compound	space group	system	functional	remark	result
Y2W	I4/mmm	-	hybrid DFT (HSE06)	-	density of states within about 0.2 eV of the Fermi energy 1.196 states/eV per atom; average electron speed at the Fermi level 3.855 10⁵ m/s
LaAu₄Cd₃	P4/mmm	-	hybrid DFT (HSE06)	-	density of states within about 0.2 eV of the Fermi energy 0.334 states/eV per atom
Ti₄AgAl₅	P4/mmm	-	TPSS	-	density of states within about 0.2 eV of the Fermi energy 0.728 states/eV per atom
TiRh₂Al	Fm-3m	-	DFT (r2SCAN)	-	density of states within about 0.2 eV of the Fermi energy 0.758 states/eV per atom; average electron speed at the Fermi level 2.788 10⁵ m/s; elastic stiffness c11 195.6 GPa; elastic stiffness c12 222.0 GPa; elastic stiffness c44 101.7 GPa
La₃Pt₂AuIn₃	P-62m	-	PBEsol+U	-	density of states within about 0.2 eV of the Fermi energy 0.653 states/eV per atom
CaPb₂	R-3m	-	DFT (r2SCAN)	-	density of states within about 0.2 eV of the Fermi energy 0.168 states/eV per atom; average electron speed at the Fermi level 4.663 10⁵ m/s; polycrystalline shear modulus in the Voigt-Reuss-Hill approximation 21.20 GPa; VRH Young's modulus 52.50 GPa; elastic stiffness c11 57.54 GPa; elastic stiffness c12 19.18 GPa
TiNiFe₂Ir₂Al₂	P-4m2	-	mBEEF	not the ground state	density of states within about 0.2 eV of the Fermi energy 0.774 states/eV per atom; degree of spin polarisation around E_F -55.80 %; largest local spin magnetic moment μ_spin 2.215 μ_B
WCo₂Pt	P4/mmm	-	r2SCAN-L	doubtful: the average over energy may be far from the value at the Fermi level itself, and can even change the other way	density of states within about 0.2 eV of the Fermi energy 0.897 states/eV per atom
Sr₂PtAl	R3m	-	TPSS	-	density of states within about 0.2 eV of the Fermi energy 0.817 states/eV per atom; average electron speed at the Fermi level 4.188 10⁵ m/s
kotulskite (PdTe)	P63/mmc	+2.25% shear strain between [1-100] and [0001]	vdW-DF2	-	density of states within about 0.2 eV of the Fermi energy 0.517 states/eV per atom; average electron speed at the Fermi level 5.674 10⁵ m/s
PdAuAg₂Sn₆	P2	-	optB86b-vdW	-	density of states within about 0.2 eV of the Fermi energy 0.404 states/eV per atom
NiCoPd₃Al	P-6m2	-	DFT (LDA)	-	density of states within about 0.2 eV of the Fermi energy 1.124 states/eV per atom; degree of spin polarisation around E_F -68.70 %; largest local spin magnetic moment μ_spin 1.831 μ_B
Zr₂Ti₃Cr	R-3m	-	rev-vdW-DF2+SOC	-	density of states within about 0.2 eV of the Fermi energy 1.581 states/eV per atom; largest local spin magnetic moment μ_spin 1.436 μ_B; magnitude of the largest atomic orbital magnetic moment 0.017 μ_B
MoSn₂S₂Se₄	P3m1	1.5 GPa	DFT (LDA)	-	density of states within about 0.2 eV of the Fermi energy 0.208 states/eV per atom
Hf4AuCdC2	P-6m2	-	WC	-	density of states within about 0.2 eV of the Fermi energy 0.556 states/eV per atom
B2 ZnY	Pm-3m	-	DFT (PBEsol)	-	density of states within about 0.2 eV of the Fermi energy 1.141 states/eV per atom; average electron speed at the Fermi level 2.914 10⁵ m/s